Simulation summary

* BaGaTaO5 (C2/c, no. 15), negative charge carriers (e⁻): HSE06 + spin-orbit coupling 300 K Seebeck coefficient when doped to 1e+18 carriers per cubic centimeter -464 uV/K, 300 K Seebeck coefficient when doped to 1e+19 carriers per cubic centimeter -270 uV/K, 300 K Seebeck coefficient when doped to 1e+20 carriers per cubic centimeter -110 uV/K, 300 K Seebeck coefficient when doped to 1e+21 carriers per cubic centimeter -56 uV/K
* monoclinic NiP2 (C2/c, no. 15), holes: r²SCAN + spin-orbit coupling (remark: The undoped crystal's own electrons and holes change the coefficient by 10 μV/K or more up to 10¹⁹ per cm³ at 600 K and up to 10²⁰ at 900 K, and the second set's often at heavier doping and lower temperature too. Those values, of which some even have their sign reversed, hang on the gap, and on giving electrons and holes the same relaxation time. r2SCAN usually makes a gap too narrow) 300 K Seebeck coefficient when doped to 1e+18 carriers per cubic centimeter 667 uV/K, 300 K Seebeck coefficient when doped to 1e+19 carriers per cubic centimeter 469 uV/K, 300 K Seebeck coefficient when doped to 1e+20 carriers per cubic centimeter 274 uV/K, 300 K Seebeck coefficient when doped to 1e+21 carriers per cubic centimeter 105 uV/K
* CaCd2P2 (P-3m1), electrons: HSE06 + spin-orbit coupling 300 K Seebeck coefficient when doped to 1e+18 carriers per cubic centimeter -252 uV/K, 300 K Seebeck coefficient when doped to 1e+19 carriers per cubic centimeter -87 uV/K, 300 K Seebeck coefficient when doped to 1e+20 carriers per cubic centimeter -84 uV/K
* Ag2HgSnTe2S2 (Fmm2), holes: HSE06 + spin-orbit coupling 300 K Seebeck coefficient when doped to 1e+18 carriers per cubic centimeter 490 uV/K, 300 K Seebeck coefficient when doped to 1e+19 carriers per cubic centimeter 305 uV/K, 300 K Seebeck coefficient when doped to 1e+20 carriers per cubic centimeter 171 uV/K, 300 K Seebeck coefficient when doped to 1e+21 carriers per cubic centimeter 52 uV/K
* orthorhombic CsClO4, holes: HSE06 + spin-orbit coupling (remark: The holes are so heavy that they may hop rather than move in bands, which the calculation assumes) 300 K Seebeck coefficient when doped to 1e+18 carriers per cubic centimeter 856 uV/K, 300 K Seebeck coefficient when doped to 1e+19 carriers per cubic centimeter 658 uV/K, 300 K Seebeck coefficient when doped to 1e+20 carriers per cubic centimeter 460 uV/K, 300 K Seebeck coefficient when doped to 1e+21 carriers per cubic centimeter 262 uV/K
* ZrOS (P2_13, no. 198), negative charge carriers (e⁻): HSE06 + spin-orbit coupling 300 K Seebeck coefficient when doped to 1e+18 carriers per cubic centimeter -647 uV/K, 300 K Seebeck coefficient when doped to 1e+19 carriers per cubic centimeter -449 uV/K, 300 K Seebeck coefficient when doped to 1e+20 carriers per cubic centimeter -259 uV/K, 300 K Seebeck coefficient when doped to 1e+21 carriers per cubic centimeter -95 uV/K
* KH2PO4 (P-1, no. 2), holes: HSE06 + spin-orbit coupling (remark: The holes are so heavy that they may hop rather than move in bands, which the calculation assumes) 300 K Seebeck coefficient when doped to 1e+18 carriers per cubic centimeter 733 uV/K, 300 K Seebeck coefficient when doped to 1e+19 carriers per cubic centimeter 535 uV/K, 300 K Seebeck coefficient when doped to 1e+20 carriers per cubic centimeter 336 uV/K, 300 K Seebeck coefficient when doped to 1e+21 carriers per cubic centimeter 128 uV/K
* Bi3In3S8 (R-3m, no. 166), negative charge carriers (e⁻): r²SCAN + spin-orbit coupling (remark: The undoped crystal's own electrons and holes change the coefficient by 10 μV/K or more up to 10²⁰ per cm³ at 300 K, up to 10²¹ at 600 K and up to 10²¹ at 900 K, and the second set's often at heavier doping and lower temperature too. Those values hang on the overlap, and on giving electrons and holes the same relaxation time. r2SCAN can close a real gap. HSE06 gives these bands no gap) 300 K Seebeck coefficient when doped to 1e+18 carriers per cubic centimeter -3 uV/K, 300 K Seebeck coefficient when doped to 1e+19 carriers per cubic centimeter -3 uV/K, 300 K Seebeck coefficient when doped to 1e+20 carriers per cubic centimeter -3 uV/K, 300 K Seebeck coefficient when doped to 1e+21 carriers per cubic centimeter 0 uV/K
* LiErS2 (R-3m), holes: HSE06 300 K Seebeck coefficient when doped to 1e+18 carriers per cubic centimeter 577 uV/K, 300 K Seebeck coefficient when doped to 1e+19 carriers per cubic centimeter 378 uV/K, 300 K Seebeck coefficient when doped to 1e+20 carriers per cubic centimeter 181 uV/K, 300 K Seebeck coefficient when doped to 1e+21 carriers per cubic centimeter 60 uV/K
* CaPdBN (P4/nmm, no. 129), holes: r²SCAN + spin-orbit coupling (remark: The undoped crystal's own electrons and holes change the coefficient by 10 μV/K or more up to 10²⁰ per cm³ at 300 K, up to 10²¹ at 600 K and up to 10²¹ at 900 K, and the second set's often at heavier doping and lower temperature too. Those values, of which some even have their sign reversed, hang on the overlap, and on giving electrons and holes the same relaxation time. r2SCAN can close a real gap. HSE06 gives these bands no gap) 300 K Seebeck coefficient when doped to 1e+18 carriers per cubic centimeter -3 uV/K, 300 K Seebeck coefficient when doped to 1e+19 carriers per cubic centimeter -2 uV/K, 300 K Seebeck coefficient when doped to 1e+20 carriers per cubic centimeter 5 uV/K, 300 K Seebeck coefficient when doped to 1e+21 carriers per cubic centimeter 35 uV/K
* MgCd3O4 (P-43m), electrons: r²SCAN + spin-orbit coupling (remark: The undoped crystal's own electrons and holes change the coefficient by 10 μV/K or more up to 10¹⁸ per cm³ at 900 K, and the second set's often at heavier doping and lower temperature too. Those values hang on the gap, and on giving electrons and holes the same relaxation time. r2SCAN usually makes a gap too narrow. HSE06 gives these bands a gap of 1.83 eV) 300 K Seebeck coefficient when doped to 1e+18 carriers per cubic centimeter -278 uV/K, 300 K Seebeck coefficient when doped to 1e+19 carriers per cubic centimeter -111 uV/K, 300 K Seebeck coefficient when doped to 1e+20 carriers per cubic centimeter -32 uV/K
* C6H10N3O6PZn (P-1, no. 2), negative charge carriers (e⁻): r²SCAN + spin-orbit coupling (remark: The electrons are so heavy that they may hop rather than move in bands, which the calculation assumes) 300 K Seebeck coefficient when doped to 1e+18 carriers per cubic centimeter -698 uV/K, 300 K Seebeck coefficient when doped to 1e+19 carriers per cubic centimeter -499 uV/K, 300 K Seebeck coefficient when doped to 1e+20 carriers per cubic centimeter -302 uV/K, 300 K Seebeck coefficient when doped to 1e+21 carriers per cubic centimeter -110 uV/K
* AgIn3Se5 (P1), holes: HSE06 + spin-orbit coupling 300 K Seebeck coefficient when doped to 1e+18 carriers per cubic centimeter 443 uV/K, 300 K Seebeck coefficient when doped to 1e+19 carriers per cubic centimeter 257 uV/K, 300 K Seebeck coefficient when doped to 1e+20 carriers per cubic centimeter 128 uV/K, 300 K Seebeck coefficient when doped to 1e+21 carriers per cubic centimeter 52 uV/K
* Rb4Mg3H10 (Cmce, no. 64), negative charge carriers (e⁻): r²SCAN + spin-orbit coupling 300 K Seebeck coefficient when doped to 1e+18 carriers per cubic centimeter -479 uV/K, 300 K Seebeck coefficient when doped to 1e+19 carriers per cubic centimeter -285 uV/K, 300 K Seebeck coefficient when doped to 1e+20 carriers per cubic centimeter -120 uV/K, 300 K Seebeck coefficient when doped to 1e+21 carriers per cubic centimeter -36 uV/K
* AgBiCr2O8 (I-4), electrons: r²SCAN + spin-orbit coupling (remark: The undoped crystal's own electrons and holes change the coefficient by 10 μV/K or more up to 10¹⁸ per cm³ at 900 K, and the second set's often at heavier doping and lower temperature too. Those values hang on the gap, and on giving electrons and holes the same relaxation time. r2SCAN usually makes a gap too narrow. HSE06 gives these bands a gap of 2.28 eV) 300 K Seebeck coefficient when doped to 1e+18 carriers per cubic centimeter -679 uV/K, 300 K Seebeck coefficient when doped to 1e+19 carriers per cubic centimeter -481 uV/K, 300 K Seebeck coefficient when doped to 1e+20 carriers per cubic centimeter -288 uV/K, 300 K Seebeck coefficient when doped to 1e+21 carriers per cubic centimeter -116 uV/K
* SrCaO2 (R-3m, no. 166), holes: HSE06 + spin-orbit coupling 300 K Seebeck coefficient when doped to 1e+18 carriers per cubic centimeter 648 uV/K, 300 K Seebeck coefficient when doped to 1e+19 carriers per cubic centimeter 451 uV/K, 300 K Seebeck coefficient when doped to 1e+20 carriers per cubic centimeter 264 uV/K, 300 K Seebeck coefficient when doped to 1e+21 carriers per cubic centimeter 117 uV/K
* CaTi(BO3)2 (R-3, no. 148), negative charge carriers (e⁻): HSE06 + spin-orbit coupling (remark: The electrons are so heavy that they may hop rather than move in bands, which the calculation assumes) 300 K Seebeck coefficient when doped to 1e+18 carriers per cubic centimeter -792 uV/K, 300 K Seebeck coefficient when doped to 1e+19 carriers per cubic centimeter -594 uV/K, 300 K Seebeck coefficient when doped to 1e+20 carriers per cubic centimeter -396 uV/K, 300 K Seebeck coefficient when doped to 1e+21 carriers per cubic centimeter -206 uV/K
* SrCaP2 (P-62m, no. 189), negative charge carriers (e⁻): HSE06 + spin-orbit coupling 300 K Seebeck coefficient when doped to 1e+18 carriers per cubic centimeter -447 uV/K, 300 K Seebeck coefficient when doped to 1e+19 carriers per cubic centimeter -257 uV/K, 300 K Seebeck coefficient when doped to 1e+20 carriers per cubic centimeter -134 uV/K, 300 K Seebeck coefficient when doped to 1e+21 carriers per cubic centimeter -75 uV/K
* MgTiTeO6 (P-31c, no. 163), negative charge carriers (e⁻): HSE06 + spin-orbit coupling 300 K Seebeck coefficient when doped to 1e+18 carriers per cubic centimeter -526 uV/K, 300 K Seebeck coefficient when doped to 1e+19 carriers per cubic centimeter -330 uV/K, 300 K Seebeck coefficient when doped to 1e+20 carriers per cubic centimeter -152 uV/K, 300 K Seebeck coefficient when doped to 1e+21 carriers per cubic centimeter -51 uV/K
* CaZrO3 (R3c, no. 161), holes: r²SCAN + spin-orbit coupling 300 K Seebeck coefficient when doped to 1e+18 carriers per cubic centimeter 801 uV/K, 300 K Seebeck coefficient when doped to 1e+19 carriers per cubic centimeter 602 uV/K, 300 K Seebeck coefficient when doped to 1e+20 carriers per cubic centimeter 405 uV/K, 300 K Seebeck coefficient when doped to 1e+21 carriers per cubic centimeter 213 uV/K
* BaY2MgO5 (Immm), holes: r²SCAN + spin-orbit coupling 300 K Seebeck coefficient when doped to 1e+18 carriers per cubic centimeter 750 uV/K, 300 K Seebeck coefficient when doped to 1e+19 carriers per cubic centimeter 552 uV/K, 300 K Seebeck coefficient when doped to 1e+20 carriers per cubic centimeter 354 uV/K, 300 K Seebeck coefficient when doped to 1e+21 carriers per cubic centimeter 160 uV/K
* CaBi4S7 (Cm, no. 8), holes: HSE06 + spin-orbit coupling 300 K Seebeck coefficient when doped to 1e+18 carriers per cubic centimeter 420 uV/K, 300 K Seebeck coefficient when doped to 1e+19 carriers per cubic centimeter 238 uV/K, 300 K Seebeck coefficient when doped to 1e+20 carriers per cubic centimeter 140 uV/K, 300 K Seebeck coefficient when doped to 1e+21 carriers per cubic centimeter 66 uV/K
* SrSnSiS4 (P2_1/m, no. 11), holes: HSE06 + spin-orbit coupling 300 K Seebeck coefficient when doped to 1e+18 carriers per cubic centimeter 530 uV/K, 300 K Seebeck coefficient when doped to 1e+19 carriers per cubic centimeter 334 uV/K, 300 K Seebeck coefficient when doped to 1e+20 carriers per cubic centimeter 160 uV/K, 300 K Seebeck coefficient when doped to 1e+21 carriers per cubic centimeter 68 uV/K
* AlGeS (R-3m), holes: r²SCAN + spin-orbit coupling (remark: The undoped crystal's own electrons and holes change the coefficient by 10 μV/K or more up to 10¹⁸ per cm³ at 600 K and up to 10¹⁹ at 900 K, and the second set's often at heavier doping and lower temperature too. Those values hang on the gap, and on giving electrons and holes the same relaxation time. r2SCAN usually makes a gap too narrow. HSE06 gives these bands a gap of 0.78 eV) 300 K Seebeck coefficient when doped to 1e+18 carriers per cubic centimeter 400 uV/K, 300 K Seebeck coefficient when doped to 1e+19 carriers per cubic centimeter 204 uV/K, 300 K Seebeck coefficient when doped to 1e+20 carriers per cubic centimeter 60 uV/K
* BaSn2O2(OH)2 (P2_1/m, no. 11), negative charge carriers (e⁻): HSE06 + spin-orbit coupling 300 K Seebeck coefficient when doped to 1e+18 carriers per cubic centimeter -522 uV/K, 300 K Seebeck coefficient when doped to 1e+19 carriers per cubic centimeter -326 uV/K, 300 K Seebeck coefficient when doped to 1e+20 carriers per cubic centimeter -146 uV/K, 300 K Seebeck coefficient when doped to 1e+21 carriers per cubic centimeter -47 uV/K
* KAl(BH4)4 (Fddd, no. 70), negative charge carriers (e⁻): r²SCAN + spin-orbit coupling 300 K Seebeck coefficient when doped to 1e+18 carriers per cubic centimeter -625 uV/K, 300 K Seebeck coefficient when doped to 1e+19 carriers per cubic centimeter -427 uV/K, 300 K Seebeck coefficient when doped to 1e+20 carriers per cubic centimeter -236 uV/K, 300 K Seebeck coefficient when doped to 1e+21 carriers per cubic centimeter -85 uV/K
* MoO2F2 (Pmc2_1, no. 26), negative charge carriers (e⁻): r²SCAN + spin-orbit coupling 300 K Seebeck coefficient when doped to 1e+18 carriers per cubic centimeter -617 uV/K, 300 K Seebeck coefficient when doped to 1e+19 carriers per cubic centimeter -419 uV/K, 300 K Seebeck coefficient when doped to 1e+20 carriers per cubic centimeter -223 uV/K, 300 K Seebeck coefficient when doped to 1e+21 carriers per cubic centimeter -48 uV/K
* ZrSi2O6 (C2/c, no. 15), negative charge carriers (e⁻): r²SCAN + spin-orbit coupling (remark: The electrons are so heavy that they may hop rather than move in bands, which the calculation assumes) 300 K Seebeck coefficient when doped to 1e+18 carriers per cubic centimeter -778 uV/K, 300 K Seebeck coefficient when doped to 1e+19 carriers per cubic centimeter -580 uV/K, 300 K Seebeck coefficient when doped to 1e+20 carriers per cubic centimeter -381 uV/K, 300 K Seebeck coefficient when doped to 1e+21 carriers per cubic centimeter -181 uV/K
* Y3TaO7 (C222_1, no. 20), holes: HSE06 + spin-orbit coupling 300 K Seebeck coefficient when doped to 1e+18 carriers per cubic centimeter 584 uV/K, 300 K Seebeck coefficient when doped to 1e+19 carriers per cubic centimeter 386 uV/K, 300 K Seebeck coefficient when doped to 1e+20 carriers per cubic centimeter 198 uV/K, 300 K Seebeck coefficient when doped to 1e+21 carriers per cubic centimeter 73 uV/K
* CuAu-ordered CuAlSe2, holes: HSE06 + spin-orbit coupling 300 K Seebeck coefficient when doped to 1e+18 carriers per cubic centimeter 459 uV/K, 300 K Seebeck coefficient when doped to 1e+19 carriers per cubic centimeter 273 uV/K, 300 K Seebeck coefficient when doped to 1e+20 carriers per cubic centimeter 140 uV/K, 300 K Seebeck coefficient when doped to 1e+21 carriers per cubic centimeter 51 uV/K
* W3MoTe8 (P-6m2, no. 187), negative charge carriers (e⁻): r²SCAN + spin-orbit coupling (remark: The undoped crystal's own electrons and holes change the coefficient by 10 μV/K or more up to 10¹⁸ per cm³ at 600 K and up to 10¹⁹ at 900 K, and the second set's often at heavier doping and lower temperature too. Those values hang on the gap, and on giving electrons and holes the same relaxation time. r2SCAN usually makes a gap too narrow) 300 K Seebeck coefficient when doped to 1e+18 carriers per cubic centimeter -562 uV/K, 300 K Seebeck coefficient when doped to 1e+19 carriers per cubic centimeter -366 uV/K, 300 K Seebeck coefficient when doped to 1e+20 carriers per cubic centimeter -186 uV/K, 300 K Seebeck coefficient when doped to 1e+21 carriers per cubic centimeter -67 uV/K
* Cu2ZnGeTe2S2 (C2, no. 5), negative charge carriers (e⁻): r²SCAN + spin-orbit coupling (remark: The undoped crystal's own electrons and holes change the coefficient by 10 μV/K or more up to 10¹⁸ per cm³ at 600 K and up to 10¹⁹ at 900 K, and the second set's often at heavier doping and lower temperature too. Those values hang on the gap, and on giving electrons and holes the same relaxation time. r2SCAN usually makes a gap too narrow. HSE06 gives these bands a gap of 0.93 eV) 300 K Seebeck coefficient when doped to 1e+18 carriers per cubic centimeter -353 uV/K, 300 K Seebeck coefficient when doped to 1e+19 carriers per cubic centimeter -195 uV/K, 300 K Seebeck coefficient when doped to 1e+20 carriers per cubic centimeter -75 uV/K, 300 K Seebeck coefficient when doped to 1e+21 carriers per cubic centimeter -23 uV/K